Calculated properties

At the r2SCAN level, germanium-doped Hf$_{0.5}$Zr$_{0.5}$O$_{2}$, monoclinic P21/c polymorph, 6.25% cation-site doping (in-plane lattice fixed to the polar phase's (001) plane at +2% biaxial strain, most stable orientation of this phase, one Hf$_{15}$Zr$_{15}$Ge$_{2}$O$_{64}$ special quasirandom structure) (remark: not checked against measurements) shows a calculated VBM–CBM gap (counting any defect levels) of 4.22 eV.